compound; space group; functional; mean Ca Bader volume [Å^3]; mean Ag Bader volume [Å^3]; mean Au Bader volume [Å^3]
CaAg₂Au₁₀; No. 69; DFT (r2SCAN); 14.4; 15.8; 20.2